At the r2SCAN level, F at an interstitial site adjacent to C-site Cl in 4H-silicon carbide (h configuration on the C sublattice, M(q = 0) = 0 μ_B, M(q = -1) = 1 μ_B, with the q = 0 state metastable) shows a configuration-coordinate difference ΔQ between the q = 0 and q = -1 equilibrium geometries of 1.51 amu^½ Å and a peak atomic displacement for the 0/-1 charge-state pair of 0.24 Å.
According to r2SCAN, Al-site Tc in α-alumina (total spin moment of 3 μB in the +1 charge state and 2 μB in the 0 charge state) has a configuration-coordinate difference ΔQ between the q = +1 and q = 0 equilibrium geometries of 0.90 amu^½ Å and a peak atomic displacement for the +1/0 charge-state pair of 0.07 Å.